Computed values

With optB88-vdW//rev-vdW-DF2, we obtain for the reaction Mo((CH3)3CN)2(N(CH3)2)2* → Mo((CH3)3CN)2(N(CH3)2)* + N(CH3)2* on Mo(110) precovered with 9.1 NH per nm² (A = 1.75 nm²) (remark: the same calculation in rev-vdW-DF2 missed its lab check on clean surfaces' barriers; the layer rearranges into a higher form than its reference, and a lower one may exist) an energy of the activated complex relative to the reactant in the gas phase of -0.35 eV.
Calculations on the reaction Ti(CH3)2Cp2* → Ti(CH3)Cp2* + CH3* on Si-terminated C54-TiSi2(111) precovered with 8.8 Si per nm² (1.82 nm² cell) with optB88-vdW//rev-vdW-DF2 (remark: the same calculation in rev-vdW-DF2 missed its lab check on clean surfaces' barriers; the search may have missed a lower arrangement of the layer) yield an energy of the activated complex relative to the reactant in the gas phase of -0.77 eV and a transition-state energy relative to that on the clean surface, both referenced to the gas phase of -0.15 eV.
With rev-vdW-DF2, we obtain for the decomposition of surface-bound HCOOH to surface-bound HCOO and H on Rh(111) with 4.0 coadsorbed C atoms per nm² (A = 1.01 nm²) (remark: this method missed its lab check on clean surfaces' barriers; any barrier to entering the layer is left out) an energy of the activated complex relative to the reactant in the gas phase of -0.12 eV.
With RPBE//rev-vdW-DF2, we obtain for CH3CH2CH3* → CH3CH2CH2* + H* on the Mo/Si-terminated (110) surface of tetragonal MoSi2 an energy of the activated complex relative to the reactant in the gas phase of 1.37 eV.